Computed values

Formula; Space group; Case; Method; Remark; Result
HfTiN2; P4/mmm, No. 123; +3% [110]/[001] shear strain; GGA-PBE; -; "electronic density of states near the Fermi level (within about 0.4 eV) 0.384 states/eV per atom; total energy per atom referenced to zero strain 4.335 meV atom⁻¹; shearing stress (τ) 4.222 GPa"
MgBi2O5; Cmcm, No. 63; under 6 GPa; GGA-PBEsol; -; electronic density of states near the Fermi level (within about 0.4 eV) 0.283 states/eV per atom
CrMnV2O8; C2/m; -; LDA; -; "electronic density of states near the Fermi level (within about 0.4 eV) 0.345 states/eV per atom; spin polarization P close to the Fermi level 35.48 %; maximum site-projected spin moment 3.346 μ_B"
ReTe2; Pnma, No. 62; -; PBE+D3(BJ); -; electronic density of states near the Fermi level (within about 0.4 eV) 0.550 states/eV per atom
Sn4PtTe10; P-3m1; at 8 GPa; LDA; -; electronic density of states near the Fermi level (within about 0.4 eV) 0.488 states/eV per atom
ZnC12; P6/mmm, No. 191; keeping the LiC12 lattice; vdW-DF-cx; -; electronic density of states near the Fermi level (within about 0.4 eV) 0.155 states/eV per atom
HfZrTa3NbC6; Cm, No. 8; -; LDA; -; electronic density of states near the Fermi level (within about 0.4 eV) 0.305 states/eV per atom
W4AlS8; F-43m, No. 216; -; r²SCAN; -; electronic density of states near the Fermi level (within about 0.4 eV) 0.508 states/eV per atom
Li8WO6; R-3, No. 148; (0001)-plane biaxial strain: +3%; GGA-PBEsol; doubtful; electronic density of states near the Fermi level (within about 0.4 eV) 0.463 states/eV per atom
Sr2PdAu3Ge4; C222; -; optB88-vdW; -; electronic density of states near the Fermi level (within about 0.4 eV) 0.398 states/eV per atom
TaMoS4; P-3m1, No. 164; -; r2SCAN+rVV10; -; electronic density of states near the Fermi level (within about 0.4 eV) 0.304 states/eV per atom
GaB7N6P2; Cm, No. 8; -; PBE+D3(BJ); -; electronic density of states near the Fermi level (within about 0.4 eV) 0.091 states/eV per atom
CuSeS; Pca21, No. 29; (001)-plane biaxial strain: +3%; WC; -; "electronic density of states near the Fermi level (within about 0.4 eV) 0.580 states/eV per atom; total energy per atom referenced to zero strain 12.90 meV atom⁻¹; ⟨σ∥⟩ (tension positive) 3.587 GPa"
TaW3O8; Pmmm; -; TPSS; -; electronic density of states near the Fermi level (within about 0.4 eV) 0.390 states/eV per atom
HfNb3O8; Immm, No. 71; (001)-plane biaxial strain: -1.6%; r²SCAN; -; "electronic density of states near the Fermi level (within about 0.4 eV) 0.375 states/eV per atom; total energy per atom referenced to zero strain 12.10 meV atom⁻¹; ⟨σ∥⟩ (tension positive) -10.43 GPa"
In3Na5O4; Cm, No. 8; -; GGA-PBEsol; -; electronic density of states near the Fermi level (within about 0.4 eV) 0.191 states/eV per atom